Computed values

Calculations on Gd2Ni2GeSi in P-6m2 with r²SCAN yield a density of states within about 0.2 eV of the Fermi level of 0.958 states/eV per atom, a spin polarisation near the Fermi level of -14.41 %, a shear modulus (Hill average) of 35.29 GPa, a Young's modulus (Hill average) of 95.02 GPa, an elastic constant C11 of 172.0 GPa and an elastic constant C12 of 99.67 GPa.